DFT results

a free-standing (101) film of 8 cation layers cut from tetragonal (P42/nmc) HfO2, indexed on a 3.6 × 3.6 × 5.2 Å cell, bare
functional: r2SCAN on r2SCAN+rVV10 geometries
remark: not checked against measurements
surface energy (mean of both faces): 1.3 J/m²
energy relative to the bulk monoclinic (P21/c) phase: 377.2 meV per cation
energy of the crystal that it was cut from relative to the bulk monoclinic (P21/c) phase: 147.5 meV per cation
magnitude of the difference between its faces' vacuum levels: 0.00 eV

a free-standing (100) film of 6 cation layers cut from antipolar orthorhombic (Pbca) ZrO2, indexed on a 10.1 × 5.3 × 5.1 Å cell, 2×1 cell, bare
functional: one-shot HSE06 on r2SCAN+rVV10 orbitals and geometries
remark: not checked against measurements
surface energy (mean of both faces): 1.6 J/m²
energy relative to the bulk monoclinic (P21/c) phase: 506.7 meV per cation
energy of the crystal that it was cut from relative to the bulk monoclinic (P21/c) phase: 54.5 meV per cation

a free-standing (001) film of 4 cation layers cut from antipolar orthorhombic (Pbca) Hf0.5Zr0.5O2, indexed on a 10.0 × 5.2 × 5.1 Å cell, Hf and Zr in alternate planes, bare
functional: one-shot HSE06 on r2SCAN+rVV10 orbitals and geometries
remark: not checked against measurements
surface energy (mean of both faces): 1.7 J/m²
energy relative to the bulk monoclinic (P21/c) phase: 761.7 meV per cation
energy of the crystal that it was cut from relative to the bulk monoclinic (P21/c) phase: 55.1 meV per cation